DFT results

r2SCAN on HSE06 geometries predicts that nitrogen at the oxygen position complexed with aluminum at the magnesium position in periclase (MgO) (charge +1, spin 1/2, about C2v symmetry, nucleus: Mg with 5 O at 2.05 to 2.13 Å and 1 N at 2.16 Å, 2.16 Å from the atom with the most spin, mean of 4 alike) (remark: the isotropic part lacks core polarization) has a ²⁵Mg isotropic hyperfine coupling constant of -0.25 MHz and a ²⁵Mg axial hyperfine parameter b (A∥ = a + 2b) of -1.03 MHz. HSE06 on r2SCAN geometries gives an O atom (bonded to 2 Ga and 1 Zn; 3.27 Å from the defect) at interstitial H (charge -1; as a hydroxyl; nearest metals Ga at 2.4 Å, Ga at 2.5 Å, Zn at 2.8 Å, Ga at 2.8 Å and Zn at 3.3 Å) in non-crystalline Ga-Zn oxide of metal composition Ga:Zn = 1:2 (remark: such values missed their lab check; a learned potential made the glass; it may ionize in a larger cell; metals trap two of the electrons, and in HSE06 such forms are almost never as stable as charge +1; includes a lasting rearrangement of the glass) a ¹⁷O quadrupole coupling C_Q (eQV_zz/h) of 4.79 MHz. harmonic transition-state theory on rev-vdW-DF2 gives adsorbed SiH2I2 → adsorbed SiHI2 + adsorbed H on Ni/Si-terminated NiSi(111) bearing 1.9 acac ligands per nm² (1.54 nm² cell, acac: acetylacetonate) (remark: this method missed its lab check on clean surfaces' barriers; a lower path may have been missed; the saddle is mainly another motion than the bond's breaking) a log10 of the rate constant of the forward reaction in s⁻¹ at 200 °C of 11.3, a log10 of the rate constant of the forward reaction in s⁻¹ at 300 °C of 11.5, a log10 of the rate constant of the forward reaction in s⁻¹ at 400 °C of 11.6, a log10(k_rev/s⁻¹) at 300 °C, per site at unit coverages of 1.8 and a log₁₀ of the reaction probability per gas-surface collision at 300 °C, without blocking by the layer of -0.6. r2SCAN+rVV10//rev-vdW-DF2 predicts that the reaction H2O* → OH* + H* on Ru(10-15) precovered with 1.8 PhEt per nm² (1.69 nm² cell, PhEt: ethylbenzene) (remark: not checked against measurements) has a ΔE_rxn (species adsorbed separately) of -0.99 eV. r2SCAN+rVV10 predicts that the band of the rock of CH3 bonded to Si (mixed with the antisymmetric Si-C stretch of CH3 bonded to Si; the 3rd highest in wavenumber of 3 such; 2 modes per cell) at the reacting site after the step O-H* + SiMe3(NMe2) → O-SiMe3* + HNMe2 on Ge(100)-(2×1), with one OH and one H on each dimer, and every OH on the same side of the row (1.3 nm² cell) (remark: the product may have lower forms) has a minimum harmonic wavenumber among the band's modes of 668 1/cm and a harmonic frequency ω of the band's highest-frequency mode of 685 1/cm. HSE predicts that W on Hf's site next to a vacancy of O in monoclinic HfO2 (P21/c) (on the O site with 4 Hf neighbours at a mean 2.20 Å, net spin 2 μB at charge 0 and 3 μB at charge -1, in a metastable form at charge -1) (remark: such values missed their lab check) has a lattice relaxation energy in charge state 0, starting from the relaxed structure of charge state -1 of 0.84 eV, a HR factor, q = 0, starting at the q = -1 geometry of 25, an effective vibrational energy ħΩ of the charge 0 state along the 0/-1 configuration coordinate of 26 meV and an effective vibrational energy ħΩ of the charge -1 state along the 0/-1 configuration coordinate of 26 meV. optB88-vdW//rev-vdW-DF2 predicts that the elementary step *NiCl2 + *BH2 → *NiCl + *BH2Cl on the Ni(111) surface (remark: this method puts whole depositions too far uphill) has a ΔE_rxn (species adsorbed separately) of 0.49 eV. optB88-vdW on rev-vdW-DF2 geometries predicts that an ordered monolayer of the carboxylic acid C9H18O2 (R-COOH → RCOO* + ½ H2, R = octyl) on bare (110)-oriented niobium surface (remark: this kind of calculation missed its lab check; at one density or more, a carboxylate has bent over, and binds through its carbon too) has a grafting density giving the lowest per-molecule energy (of 3.72, 4.34 and 5.21) of 3.72 molecules/nm². PBEsol ΔSCF on HSE06 geometries predicts that an O atom (bonded to 2 Si at 1.59 to 1.60 Å with an angle of 155°; 2.5 Å from the defect's centre; 2.1 Å into the amorphous SiO2 from the interface) at interstitial H (charge -1; 4.1 Å into the amorphous SiO2 from the interface) in a stack of m-HfO2(001)/a-SiO2 heterostructure (remark: atoms' shifts narrowly missed their lab check; one small model of the interface; includes this model's interface dipole) has a ΔBE of O 1s (reference: mean line inside monoclinic HfO2, defect absent) of 0.99 eV, an initial-state term of ΔE_B(O 1s) relative to the mean E_B inside defect-free monoclinic HfO2 of -0.53 eV and a screening part of the O 1s XPS chemical shift, measured from the mean line position within the monoclinic HfO2 with the defect absent of 1.52 eV. harmonic transition-state theory on rev-vdW-DF2 gives I loss from adsorbed ScI3 to give ScI2* and I* on the Al/Sc termination of Al3Sc(111) after preadsorption of 10.3 H atoms nm⁻² (cell cross-section 1.16 nm^2) (remark: this method missed its lab check on clean surfaces' barriers; the barrier may be too high, as the path starts above the reactants' lowest state; the saddle has no imaginary mode on a rigid slab; may be too fast, as any rise to the separated fragments isn't counted) a log10 of the rate constant of the forward reaction in s⁻¹ at 200 °C of 3.6, a log10 of the rate constant of the forward reaction in s⁻¹ at 300 °C of 5.1, a log10 of the rate constant of the forward reaction in s⁻¹ at 400 °C of 6.1 and a log₁₀ of the reaction probability per gas-surface collision at 300 °C, without blocking by the layer of 0.0. rev-vdW-DF2 predicts that surface reaction SiH3CH3* → CH3* + SiH3* over Si-terminated tetragonal MoSi2(112) pre-covered by 9.7 adsorbed CO per square nanometre (cell cross-section 1.24 nm^2) (remark: this method missed its lab check on clean surfaces' barriers; the layer has a lower arrangement that the search missed; the barrier may be too high, as the path starts above the reactants' lowest state; the surface itself rearranges; counts from the reactant's rearranged layer; the top may be too high, as its layer is in a higher form than the reactant's; may include a further rebuilding of the surface; the clean surface was searched harder than the layer; only an estimate, as no saddle converged) has a ΔE_TS relative to the clean surface (gas-phase reference for both) of 1.24 eV. PBEsol with a finer k-mesh on r2SCAN+rVV10 geometries gives a Pca2_1 Hf0.5Zr0.5O2(001) ferroelectric capacitor with Si-terminated CoSi2(001) electrodes under short-circuit boundary conditions (8 cation planes thick, ordered alloy, fluorite-type CoSi2 strained to fit the film, abrupt single-domain model, polarization counted from cubic fluorite, with 1/2 O removed and 1/2 F added for each outermost cation at its top interface, polarized toward the top interface) (remark: the same calculation in HSE06 missed its lab check; the electrode is strained by up to 5.1%) an electron Schottky barrier height with polarization pointing away from the interface of 1.34 eV, an electron injection barrier at the electrode to which the polarization points of 1.63 eV, a hole Schottky barrier height with polarization pointing away from the interface of 2.68 eV and a p-type SBH (polarization into the interface) of 2.40 eV. HSE06 on r2SCAN geometries gives an O atom (bonded to 3 Ga at 1.85 to 1.91 Å) (the lower in coupling of 2 such) in amorphous Ga2O3 (defect-free, quenched sample 6) (remark: such values missed their lab check; a learned potential made the glass) a ¹⁷O quadrupole coupling C_Q (eQV_zz/h) of 6.20 MHz. harmonic transition-state theory on r2SCAN+rVV10//rev-vdW-DF2 predicts that the reaction CCHCHCO* → CHCHC* + CO* on Pt(111) (remark: the same calculation in rev-vdW-DF2 missed its lab check on barriers) has a log10 of the rate constant of the forward reaction in s⁻¹ at 200 °C of 6.0, a log10 of the rate constant of the forward reaction in s⁻¹ at 300 °C of 7.2, a log10 of the rate constant of the forward reaction in s⁻¹ at 400 °C of 8.1 and a log10(k_rev/s⁻¹) at 300 °C, per site at unit coverages of 0.4. HSE predicts that cobalt at the indium position in bixbyite In2O3 (Ia-3) (In site surrounded by 6 O atoms averaging 2.18 Å away, m_tot(q = +1) = 3 μB, m_tot(q = 0) = 4 μB, q = +1 not in its ground-state configuration) (remark: such values missed their lab check) has a 0 K emission peak width (FWHM) for capture of a CBM electron by the +1 charge state of 0.54 eV. HSE gives H_i in the interfacial region of GeO2 on Ge(111) (2.2 Å from interface 1 in a-GeO2, bonded to 1 O for q = +1 and to 1 O for q = -1) (remark: one site in one model; the H stays a proton, with its electrons on the stack's own atoms; this method missed its lab check) an E(+1/-1) − E_V, with E_V of Ge of 0.64 eV, a (+1/-1) charge transition level below the CBM of Ge of 0.03 eV, a (+1/-1) charge transition level above the VBM of amorphous GeO2 of 4.00 eV and a thermodynamic transition level (+1/-1), energy below the conduction band minimum of amorphous GeO2 of 1.18 eV.